According to DFT (r2SCAN), Ag2UO2(PO4)2 (C2/m) has a shortest P–O bond length of 1.52 Å, a shortest U–O bond length of 1.79 Å and a shortest Ag–O bond length of 2.13 Å. According to r2SCAN+rVV10, RhTe6Cl3 (R-3c, no. 167) has an electron DOS mass m_de of 2.9 mₑ, a N_C (300 K) of 1.2e+20 per cm³, an energy difference between the first and second conduction bands of 0.00 eV, a hole effective mass of 0.64 mₑ, a hole DOS mass m_dh of 1.1 mₑ and a valence band effective density of states N_v at 300 K of 2.9e+19 per cm³.